Task: estimate the transition-state theory on r2SCAN+rVV10 (no better than guessing on published processes) result for the initial uptake of bis(ethylcyclopentadienyl)ruthenium after the inhibitor butylamine (100 Pa; a layer with a one-molecule gap in each cell wherever it stays) on bare Ru(0001) vs. amorphous Si3N4 (4.3 nm⁻² NH2, 4.3 nm⁻² NH) (precursor gas at 10 Pa) (remark: this method missed its lab check on sticking probabilities; first steps on ideal surfaces, not a film's selectivity; one patch of a glass that a learned potential made; the slab has a lower form; this approach missed its lab check on selectivity; uptake on Ru(0001) may be too high; uptake on Si3N4 is rough).
Answer: base-10 logarithm of the uptake rate on Ru(0001) relative to Si3N4 at 150 °C 24.2, base-10 logarithm of the uptake rate on Ru(0001) relative to Si3N4 at 250 °C 21.1 and base-10 logarithm of the uptake rate on Ru(0001) relative to Si3N4 at 350 °C 18.1